methylated amorphous SiO₂ as a model for SiOCH, with 2.8 Si–CH₃ nm⁻² and 1.4 OH nm⁻², reaction [C4H10O3Si]H* + RuO4 → [C4H10O3Si]ORuO2(OH)* at a full inhibitor layer of butyltrihydroxysilane (bound by Si(nBu)(OH)3 → SiC4H11O3* + H*; 2.8 per nm²), A = 1.45 nm², P = 10 Pa by transition-state theory on rev-vdW-DF2//r2SCAN+rVV10 (remark: not checked against measurements; an unconfirmed saddle; one patch of a glass that a learned potential made; the product can fall back, so it assumes a further step that takes 1 s; the slab may have a lower form; with estimated vibrations) => common logarithm of the net per-site reaction rate in s⁻¹ at 150 °C, competition from other reactions ignored -5.3, common logarithm of the net per-site reaction rate in s⁻¹ at 250 °C, competition from other reactions ignored -6.4, common logarithm of the net per-site reaction rate in s⁻¹ at 350 °C, competition from other reactions ignored -7.5